{"formula": "CdCa2As2", "sg": "Cmc21", "xc": "r2SCAN + SOC", "undoped electrical conductivity over relaxation time at 600 K [×10¹⁸ per Ω m s]": 7.2e-06}
{"formula": "ZnCaSrAsP", "sg": "Cmc21", "xc": "HSE06 + SOC", "undoped electrical conductivity over relaxation time at 600 K [×10¹⁸ per Ω m s]": 5.2e-06}
{"formula": "Bi6GeTe10", "sg": "R-3m", "xc": "r2SCAN + SOC", "remark": "The undoped crystal's own electrons and holes change the coefficient by 10 μV/K or more up to 10¹⁹ per cm³ at 300 K, up to 10²⁰ at 600 K and up to 10²⁰ at 900 K, and the second set's often at heavier doping and lower temperature too. Those values, of which some even have their sign reversed, hang on the gap, and on giving electrons and holes the same relaxation time. r2SCAN usually makes a gap too narrow. HSE06 gives these bands a gap of 0.02 eV", "intrinsic σ/τ along c at 300 K [×10¹⁸ per Ω m s]": 0.052, "intrinsic σ/τ along c at 600 K [×10¹⁸ per Ω m s]": 0.42}
{"formula": "InBiBa2Se5", "sg": "Cmc21", "xc": "r2SCAN + SOC", "relaxation-time-normalized electrical conductivity of the undoped crystal parallel to the a axis at 600 K [×10¹⁸ per Ω m s]": 2.7e-05, "conductivity-to-relaxation-time ratio (undoped, b direction, 600 K) [×10¹⁸ per Ω m s]": 2.4e-06, "intrinsic σ/τ along c at 600 K [×10¹⁸ per Ω m s]": 1.1e-05}
{"formula": "AlInAg2O4", "sg": "P-3m1", "xc": "r2SCAN + SOC", "remark": "The undoped crystal's own electrons and holes change the coefficient by 10 μV/K or more up to 10¹⁸ per cm³ at 900 K, and the second set's often at heavier doping and lower temperature too. Those values hang on the gap, and on giving electrons and holes the same relaxation time. r2SCAN usually makes a gap too narrow. HSE06 gives these bands a gap of 2.03 eV", "relaxation-time-normalized electrical conductivity of the undoped crystal parallel to the a axis at 600 K [×10¹⁸ per Ω m s]": 0.00025, "intrinsic σ/τ along c at 600 K [×10¹⁸ per Ω m s]": 0.00032}
{"formula": "Hf2N2Se", "sg": "P63/mmc", "xc": "HSE06 + SOC", "undoped electrical conductivity over relaxation time at 900 K [×10¹⁸ per Ω m s]": 0.0010}
{"formula": "scrutinyite (plumbic oxide)", "xc": "HSE06 + SOC", "undoped electrical conductivity over relaxation time at 300 K [×10¹⁸ per Ω m s]": 0.028, "undoped electrical conductivity over relaxation time at 600 K [×10¹⁸ per Ω m s]": 0.79, "undoped electrical conductivity over relaxation time at 900 K [×10¹⁸ per Ω m s]": 2.9}
{"formula": "Ca2Ba2Sb2S", "sg": "I4/mmm", "xc": "r2SCAN + SOC", "remark": "The undoped crystal's own electrons and holes change the coefficient by 10 μV/K or more up to 10¹⁸ per cm³ at 900 K, and the second set's often at heavier doping and lower temperature too. Those values hang on the gap, and on giving electrons and holes the same relaxation time. r2SCAN usually makes a gap too narrow. HSE06 gives these bands a gap of 0.88 eV", "undoped electrical conductivity over relaxation time at 300 K [×10¹⁸ per Ω m s]": 1.9e-06}
{"formula": "arsenic(III) selenide", "sg": "P-1", "xc": "r2SCAN + SOC", "undoped electrical conductivity over relaxation time at 600 K [×10¹⁸ per Ω m s]": 7.6e-06}
{"formula": "AgYBaS3", "sg": "Cmcm", "xc": "r2SCAN + SOC", "undoped electrical conductivity over relaxation time at 900 K [×10¹⁸ per Ω m s]": 2.4e-05}
{"formula": "Bi2Sr5OS", "sg": "P4/mmm", "xc": "HSE06 + SOC", "relaxation-time-normalized electrical conductivity of the undoped crystal parallel to the a axis at 600 K [×10¹⁸ per Ω m s]": 0.00072, "relaxation-time-normalized electrical conductivity of the undoped crystal parallel to the a axis at 900 K [×10¹⁸ per Ω m s]": 0.024, "intrinsic σ/τ along c at 600 K [×10¹⁸ per Ω m s]": 0.00020, "intrinsic σ/τ along c at 900 K [×10¹⁸ per Ω m s]": 0.0068}
{"formula": "CuYSrTe3", "sg": "Cmcm", "xc": "r2SCAN + SOC", "remark": "The undoped crystal's own electrons and holes change the coefficient by 10 μV/K or more up to 10¹⁹ per cm³ at 900 K, and the second set's often at heavier doping and lower temperature too. Those values hang on the gap, and on giving electrons and holes the same relaxation time. r2SCAN usually makes a gap too narrow. HSE06 gives these bands a gap of 0.97 eV", "undoped electrical conductivity over relaxation time at 300 K [×10¹⁸ per Ω m s]": 3.4e-06}
{"formula": "BaAgBiSe3", "sg": "P21/m", "xc": "r2SCAN + SOC", "remark": "The undoped crystal's own electrons and holes change the coefficient by 10 μV/K or more up to 10¹⁸ per cm³ at 600 K and up to 10¹⁹ at 900 K, and the second set's often at heavier doping and lower temperature too. Those values, of which some even have their sign reversed, hang on the gap, and on giving electrons and holes the same relaxation time. r2SCAN usually makes a gap too narrow. HSE06 gives these bands a gap of 1.00 eV", "σ3/τ (undoped, 300 K) [×10¹⁸ per Ω m s]": 6.7e-07}
{"formula": "Bi8Te9", "sg": "R-3m", "xc": "r2SCAN + SOC", "remark": "The undoped crystal's own electrons and holes change the coefficient by 10 μV/K or more up to 10²⁰ per cm³ at 300 K, up to 10²⁰ at 600 K and up to 10²⁰ at 900 K, and the second set's often at heavier doping and lower temperature too. Those values, of which some even have their sign reversed, hang on the overlap, and on giving electrons and holes the same relaxation time. r2SCAN can close a real gap. HSE06 gives these bands no gap", "intrinsic σ/τ along c at 300 K [×10¹⁸ per Ω m s]": 0.81, "intrinsic σ/τ along c at 600 K [×10¹⁸ per Ω m s]": 0.92, "intrinsic σ/τ along c at 900 K [×10¹⁸ per Ω m s]": 1.5}
{"formula": "La5B4N9", "sg": "Pbcm", "xc": "r2SCAN + SOC", "conductivity-to-relaxation-time ratio (undoped, b direction, 900 K) [×10¹⁸ per Ω m s]": 0.00052}
{"formula": "perovskite calcium metaplumbate", "xc": "r2SCAN + SOC", "remark": "The undoped crystal's own electrons and holes change the coefficient by 10 μV/K or more up to 10¹⁸ per cm³ at 900 K, and the second set's often at heavier doping and lower temperature too. Those values hang on the gap, and on giving electrons and holes the same relaxation time. r2SCAN usually makes a gap too narrow. HSE06 gives these bands a gap of 1.70 eV", "undoped electrical conductivity over relaxation time at 600 K [×10¹⁸ per Ω m s]": 5.9e-05}
{"formula": "MgBi2Ba3O9", "sg": "P-3m1", "xc": "HSE06 + SOC", "relaxation-time-normalized electrical conductivity of the undoped crystal parallel to the a axis at 600 K [×10¹⁸ per Ω m s]": 0.010, "relaxation-time-normalized electrical conductivity of the undoped crystal parallel to the a axis at 900 K [×10¹⁸ per Ω m s]": 0.20, "intrinsic σ/τ along c at 600 K [×10¹⁸ per Ω m s]": 0.0094, "intrinsic σ/τ along c at 900 K [×10¹⁸ per Ω m s]": 0.18}